transition-state theory on optB88-vdW//r2SCAN+rVV10 run on pristine (100) surface of TiN, RuO4 adsorbed on a full inhibitor layer of 3-hexyne (bound by hexyne → C6H9* + ½ H2; 2.8 per nm²), in-plane cell area 1.78 nm², pressure of the gas 10 Pa (remark: not checked against measurements; its electronic state is in doubt; with estimated vibrations) finished: log10 of the equilibrium fractional coverage by the intact molecule, ignoring reactions (250 °C) = 0.0
transition-state theory on HSE06-D3(BJ)//r2SCAN+rVV10 run on amorphous SiO2 with 4.1 OH/nm², (diethylamino)trimethylsilane adsorbed, in-plane cell area 1.45 nm², pressure of the gas 10 Pa (remark: not checked against measurements; one patch of a glass that a learned potential made; the slab has a lower form) finished: log10 of the equilibrium fractional coverage by the intact molecule, ignoring reactions (250 °C) = -4.6
transition-state theory on HSE06-D3(BJ)//r2SCAN+rVV10 run on Cu2O(100) with 5.6 bridging OH/nm² (model of native copper oxide), bis(cyclopentadienyl)ruthenium adsorbed, in-plane cell area 1.43 nm², pressure of the gas 10 Pa (remark: not checked against measurements) finished: log10 of the equilibrium fractional coverage by the intact molecule, ignoring reactions (250 °C) = -4.1
transition-state theory on rev-vdW-DF2//r2SCAN+rVV10 run on amorphous Al2O3 with 7.2 OH/nm², acetic acid adsorbed, in-plane cell area 1.11 nm², pressure of the gas 10 Pa (remark: not checked against measurements; includes a surface proton's move; one patch of a glass that a learned potential made; the slab has a lower form) finished: log10 of the equilibrium fractional coverage by the intact molecule, ignoring reactions (250 °C) = -1.7
transition-state theory on optB88-vdW//r2SCAN+rVV10 run on bare W(110), dicarbonyl(methylcyclopentadienyl)(nitrosyl)molybdenum adsorbed on a full inhibitor layer of butanethiol (bound by BuSH → C4H9* + S* + ½ H2; 2.7 per nm²), 1.48 nm² cell, gas at 10 Pa (remark: not checked against measurements; with estimated vibrations) finished: log10 of the equilibrium fractional coverage by the intact molecule, ignoring reactions (250 °C) = -5.8
transition-state theory on rev-vdW-DF2//r2SCAN+rVV10 run on bare (0001) face of ruthenium, bis(ethylcyclopentadienyl)ruthenium adsorbed on a full inhibitor layer of chlorotrimethylsilane (bound by SiMe3Cl → SiC3H8Cl* + ½ H2; 1.9 per nm²), in-plane cell area 1.57 nm², pressure of the gas 10 Pa (remark: not checked against measurements; with estimated vibrations) finished: log10 of the equilibrium fractional coverage by the intact molecule, ignoring reactions (250 °C) = -3.3
transition-state theory on HSE06-D3(BJ)//r2SCAN+rVV10 run on amorphous TiO2 with 4.1 OH/nm², HfI4 adsorbed, in-plane cell area 1.46 nm², pressure of the gas 10 Pa (remark: not checked against measurements; one patch of a glass that a learned potential made) finished: log10 of the equilibrium fractional coverage by the intact molecule, ignoring reactions (250 °C) = 0.0
transition-state theory on r2SCAN+rVV10 run on a-Si3N4 with 4.3 NH2/nm² and 4.3 NH/nm², tetrakis(dimethylamido)hafnium adsorbed on a full inhibitor layer of butanal (bound by butanal → C4H8O*; 0.9 per nm²), in-plane cell area 1.16 nm², pressure of the gas 10 Pa (remark: not checked against measurements; one patch of a glass that a learned potential made; the slab has a lower form; with estimated vibrations) finished: log10 of the equilibrium fractional coverage by the intact molecule, ignoring reactions (250 °C) = -9.4